Calculated properties

Ba5Au4In (space group P4/mmm) by r²SCAN -> elastic stiffness C11 54.1 GPa, elastic stiffness C12 21.8 GPa, elastic stiffness C13 24.1 GPa, elastic stiffness C33 51.7 GPa, elastic stiffness C44 14.3 GPa, elastic stiffness C66 15.9 GPa
C24H22Cu2I2N4 (space group P-1) by r2SCAN+rVV10 -> number of electrons in occupied 2p states per N atom 3.2, normalized first moment of the occupied N 2p projected density of states about the VBM -6.26 eV, number of electrons in occupied 1s states per H atom 0.7, normalized first moment of the occupied H 1s projected density of states about the VBM -6.88 eV, number of electrons in occupied 3d states per Cu atom 9.8, normalized first moment of the occupied Cu 3d projected density of states about the VBM -1.52 eV
orthorhombic Ta₂S (space group #57) by r²SCAN -> Ta 5d projected DOS at the Fermi level (states/eV per Ta atom) 0.41, S 3p projected DOS at the Fermi level (states/eV per S atom) 0.068
BaAg6F12 (space group R-3m) by HSE06 -> max. abs. magnetic moment per Ag atom (within atomic spheres) 0.47 μB, max. abs. magnetic moment per F atom (within atomic spheres) 0.13 μB
orthorhombic LaYCu₃ (space group #63) by r²SCAN -> average Bader volume of La 22.5 Å^3, average Bader volume of Y 18.2 Å^3, average Bader volume of Cu 21.5 Å^3
triclinic CoCm₂(SO₄)₂(TeO₃)₂ (space group #2) by r2SCAN+U -> energy above the hull (EAH) 0.0 meV per atom, crystal density 6.05 g/cc, M_tot 3 μB per formula unit, formation energy with SOC -2.055 eV per atom
tetragonal Ca₆Sb₃O₂ (space group #139) by r2SCAN+rVV10 -> EFG V_zz (O) -0.83 ×10²¹ V/m², asymmetry parameter η of the O EFG tensor 0.00, size of the O NMR quadrupolar coupling C_Q 0.516 MHz, maximum oxygen nuclear quadrupole resonance (NQR) frequency 0.155 MHz
monoclinic TlSrTiBr₆ (space group #9) by r2SCAN+U+rVV10 -> magnetization 0.043 T
tetragonal Fe₅B₃ (space group #140) by r²SCAN -> real permittivity ε′ at 633 nm -0.87, imaginary dielectric function ε_2(633 nm) 20
tetragonal TbRhIn₅ (space group #123) by r²SCAN -> unscreened Drude ħω_p 4.92 eV, minimum unscreened plasma energy over polarizations 4.17 eV, lowest plasmon energy 12.38 eV, −ε_1/ε_2 at 633 nm 0.02, solar-weighted absorptance of an optically thick sample 39 %, luminous transmittance of a 10 nm thick film 18 %
SrIrAuGa2 (space group P4/nmm) by r²SCAN -> electronic DOS at the Fermi energy 0.47 per eV per atom
KGdGeSe4 (space group P21) by HSE06 -> calculated band gap E_g 2.6 eV
orthorhombic Ni₃Pt (space group #59) by r²SCAN -> d(log moment)/d(log volume) 0.79, bulk modulus −V(∂P/∂V) 214 GPa
hexagonal ScCuSi (space group #186) by r²SCAN -> bare plasma frequency ω_pl 1.83 eV, square root of the mean-square Fermi velocity 4.01 ×10⁵ m/s, ρλ 65.9 ×10⁻¹⁶ Ω m², minimum plasma frequency 1.18 eV, maximum Drude plasma frequency 2.08 eV, ρλ product along the best axis 52.5 ×10⁻¹⁶ Ω m²
CaRhZn4 (space group Pmma) by r²SCAN -> imaginary dielectric function ε_2 (interband only) at 3 eV 10, imaginary dielectric function ε_2 (interband only) at 5 eV 4.4
rhombohedral Ni₂PtCu₃ (space group #166) by r²SCAN -> heat of formation 0.0 eV per atom
tetragonal CrPt₆Al (space group #123) by r²SCAN -> size of the spin moment per chromium atom with spin-orbit interaction included 3.15 μB, net spin magnetic moment including spin–orbit interaction 2.91 μB per formula unit
orthorhombic La₃Ge₅ (space group #43) by r²SCAN -> elastic stiffness C11 134 GPa, elastic stiffness C12 29.0 GPa, elastic stiffness C13 40.5 GPa, elastic stiffness C22 133 GPa, elastic stiffness C23 44.8 GPa, elastic stiffness C33 128 GPa
monoclinic Mn₂RuSe₄ (space group #12) by HSE06 -> calculated E_g (one spin channel) 1.30 eV
tetragonal Mg₇Ga (space group #139) by r²SCAN -> Ga 4s projected DOS at the Fermi level (states/eV per Ga atom) 0.050, Ga 4p projected DOS at the Fermi level (states/eV per Ga atom) 0.53
C13H14ClN5 (space group P-1) by r2SCAN+rVV10 -> calculated E_g^dir 2.39 eV
monoclinic CsAlSnF₆ (space group #8) by r2SCAN shifted to the HSE06 gap -> static refractive index n(0) 1.55, clamped-ion dielectric permittivity ε(∞) 2.42, optical constant n at 589 nm 1.57, long-wavelength birefringence 0.027, birefringence at a wavelength of 589 nm 0.027, Abbe number 40
monoclinic Rb₃Sm₂HoTe₆ (space group #12) by r2SCAN+rVV10 -> a-axis hole effective mass 0.38 m_e, m_h* (∥ b) 0.38 m_e, m_h* (⊥ ab plane) 2.4 m_e
hexagonal KAs₄O₆At (space group #191) by r2SCAN+rVV10 -> average net Bader charge per K atom 0.91 e, average net Bader charge per As atom 1.71 e, average net Bader charge per O atom -1.20 e, average net Bader charge per At atom -0.52 e
LaPdZn2Si (space group Imm2) by r²SCAN -> average net Bader charge per La atom 1.55 e, average net Bader charge per Pd atom -0.88 e, average net Bader charge per Zn atom -0.12 e, average net Bader charge per Si atom -0.43 e
tetragonal ZrPdPtAu (space group #119) by r²SCAN -> Zr 4d projected DOS at the Fermi level (states/eV per Zr atom) 0.58, Pd 4d projected DOS at the Fermi level (states/eV per Pd atom) 0.086, Pt 5d projected DOS at the Fermi level (states/eV per Pt atom) 0.10, Au 5d projected DOS at the Fermi level (states/eV per Au atom) 0.070
orthorhombic CsBiMnSe₃ (space group #63) by HSE06 -> calculated band gap E_g 1.5 eV
Pt7Sb (space group Fm-3m) by r²SCAN -> spectral reflectance R(λ) at 450 nm 56 %, spectral reflectance R(λ) at 550 nm 62 %, spectral reflectance R(λ) at 633 nm 58 %, spectral reflectance R(λ) at 650 nm 59 %
monoclinic CsKCrO₄ (space group #11) by r²SCAN -> b-axis electron effective mass 8.4 m_e, electron effective mass m_e* at 6° from a 11 m_e, electron effective mass along a direction 6° from the reciprocal axis c* 29 m_e
cubic Pb₂SmAl₃O₈ (space group #224) by HSE06 (remark: 4f levels left out) -> calculated band gap E_g 4.1 eV
orthorhombic La₇PS₅ (space group #63) by r2SCAN+rVV10 -> number of electrons in occupied 5d states per La atom 2.1, number of electrons in occupied 4f states per La atom 0.2, barycentre of the filled part of the La 4f band referenced to the Fermi energy -2.36 eV, number of electrons in occupied 3p states per P atom 3.7, barycentre of the filled part of the P 3p band referenced to the Fermi energy -2.84 eV, number of electrons in occupied 3p states per S atom 4.5
hexagonal SrCu₃Ga₂ (space group #191) by r²SCAN -> heat of formation -0.2 eV per atom